Simulation summary

At the DFT-HSE06 level, a Cd<sub>2</sub>Zn<sub>3</sub>S<sub>4</sub>Se(100) slab (Imm2) (thickness t = 7.9 Å) shows a calculated band gap of 2.9 eV.